| Formula | Symmetry | System | Functional | Remark | Result |
|---|---|---|---|---|---|
| hexagonal MnSb | #194 | point defect Cr_Mn, 1/16 substitution | PBEsol | - | density of states within about 0.4 eV of the Fermi level 0.801 states/eV per atom; spin polarisation near the Fermi level -27.95 %; net spin moment of the cell 45.11 μB; largest spin moment on one atom 2.904 μB |
| hexagonal IrMnGe₂ | #191 | - | r²SCAN | - | density of states within about 0.4 eV of the Fermi level 0.436 states/eV per atom; spin polarisation near the Fermi level -19.53 %; largest spin moment on one atom 2.241 μB |
| tetragonal TaSiC₂ | #115 | point defect N_C, 1/16 substitution | PBE | - | density of states within about 0.4 eV of the Fermi level 0.475 states/eV per atom |
| InBPAs | P3m1 | neutral As-on-P antisite, 36-atom cell | PBEsol | - | density of states within about 0.4 eV of the Fermi level 0.112 states/eV per atom |
| tetragonal Ni₈CO | #123 | - | PBEsol | doubtful | density of states within about 0.4 eV of the Fermi level 1.284 states/eV per atom; spin polarisation near the Fermi level -40.88 % |
| Ta6SnPb | Pm-3 | neutral Ta-on-Sn antisite, 32-atom cell | LAK | doubtful: the average over energy may be far from the value at the Fermi level itself, and can even change the other way | density of states within about 0.4 eV of the Fermi level 0.751 states/eV per atom |
| A15 Ti3Ir | Pm-3n | neutral Ti-on-Ir antisite, 32-atom cell | r²SCAN | doubtful: the average over energy may be far from the value at the Fermi level itself, and can even change the other way | density of states within about 0.4 eV of the Fermi level 1.259 states/eV per atom |
| tetragonal Ti₂CN | #123 | - | PBEsol | - | density of states within about 0.4 eV of the Fermi level 0.293 states/eV per atom |
| cubic Bi₂Pt | - | - | RPBE | doubtful | density of states within about 0.4 eV of the Fermi level 0.345 states/eV per atom |
| monoclinic Ni₂PtPdGe₂Si₂ | #6 | - | PBEsol | - | density of states within about 0.4 eV of the Fermi level 0.291 states/eV per atom; energy of mixing from PdNiGeSi and PtNiGeSi in the Pmn21 structure -0.360 meV/atom |
| monoclinic Pd₃TaTi₂SiGe₂ | #6 | - | PBEsol | - | density of states within about 0.4 eV of the Fermi level 0.570 states/eV per atom; energy of mixing from Ti2TaPd3Ge3 and Ti2TaPd3Si3 in the Amm2 structure 0.869 meV/atom |
| NbSnS4 | P-3m1 | Sb substituting for S (next to 3 Nb), 25% Sb | PBE+D3(BJ) | - | density of states within about 0.4 eV of the Fermi level 0.372 states/eV per atom |
| rhombohedral GeSi₇ | #146 | neutral point defect Si_Ge, 32-atom supercell | PBEsol | - | density of states within about 0.4 eV of the Fermi level 0.134 states/eV per atom |
| HfTiSi4 | F222 | neutral Ti-on-Hf antisite, 36-atom cell | PBEsol | - | density of states within about 0.4 eV of the Fermi level 0.346 states/eV per atom |
| cubic Al₁₂W | #204 | - | rSCAN | - | density of states within about 0.4 eV of the Fermi level 0.308 states/eV per atom |
| AlTi₂C MAX phase | #194 | neutral point defect V_Al, 32-atom supercell | PBEsol | - | density of states within about 0.4 eV of the Fermi level 0.499 states/eV per atom |
| monoclinic MoNbS₃ | #11 | - | WC | - | density of states within about 0.4 eV of the Fermi level 0.393 states/eV per atom |
| orthorhombic Sn₂Ag₃Li₃ | #25 | neutral point defect Snᵢ, (001) biaxial strain ε = -1% (indexed on the ordered crystal's axes), 32 atoms per cell | optB88-vdW | - | density of states within about 0.4 eV of the Fermi level 0.243 states/eV per atom |
| Ti3MoAl8 | Imm2 | - | r²SCAN | - | density of states within about 0.4 eV of the Fermi level 0.513 states/eV per atom |
| hexagonal Ir₆YLuBC₃ | #187 | - | revPBE | - | density of states within about 0.4 eV of the Fermi level 0.399 states/eV per atom |
| cubic PtIrMo₆ | #200 | point defect Ni_Pt, 1/4 substitution | AM05 | doubtful: the average over energy may be far from the value at the Fermi level itself, and can even change the other way | density of states within about 0.4 eV of the Fermi level 1.095 states/eV per atom |
| cubic Laves phase Ir₂Sc | - | - | LDA | - | density of states within about 0.4 eV of the Fermi level 0.792 states/eV per atom |
| Nb4S3Se2Te3 | Pm | - | SCAN | - | density of states within about 0.4 eV of the Fermi level 0.631 states/eV per atom |
| tetragonal Sn₂AlGaMn₂ | #99 | neutral point defect Sn_Ga, 24-atom supercell | PBEsol | - | density of states within about 0.4 eV of the Fermi level 0.646 states/eV per atom; spin polarisation near the Fermi level -21.23 %; largest spin moment on one atom 2.095 μB |
| trigonal SnSi₄C₃Ge₂ | #156 | neutral point defect V_Ge (3-fold site), 30-atom supercell | r²SCAN | - | density of states within about 0.4 eV of the Fermi level 0.134 states/eV per atom |
| tetragonal IrLaSi₃ | #107 | point defect Sr_La, 1/5 substitution | r²SCAN | - | density of states within about 0.4 eV of the Fermi level 0.283 states/eV per atom |
| monoclinic MoW₃Si₈ | #10 | neutral point defect V_Si (site 1 of 4), 24-atom supercell | SCAN | - | density of states within about 0.4 eV of the Fermi level 0.357 states/eV per atom |
| monoclinic TaNb₂TiC₄ | #10 | neutral point defect V_Nb (site 1 of 2), 32-atom supercell | r²SCAN | - | density of states within about 0.4 eV of the Fermi level 0.256 states/eV per atom |
| hexagonal WNbSe₄ | #187 | - | LAK | - | density of states within about 0.4 eV of the Fermi level 0.373 states/eV per atom |
| post-perovskite IrCaO₃ | - | - | PBEsol | - | density of states within about 0.4 eV of the Fermi level 0.486 states/eV per atom; spin polarisation near the Fermi level -14.03 %; largest spin moment on one atom 0.398 μB |
| InSb3Te6 | R3m | I substituting for Te (site 2 of 6), 1 in 24 | PBE+D3(BJ) | doubtful | density of states within about 0.4 eV of the Fermi level 0.235 states/eV per atom |
| orthorhombic VMoW₂S₈ | #25 | neutral vanadium antisite on the W site (site 1 of 2), 24-atom supercell | LDA | doubtful | density of states within about 0.4 eV of the Fermi level 0.361 states/eV per atom |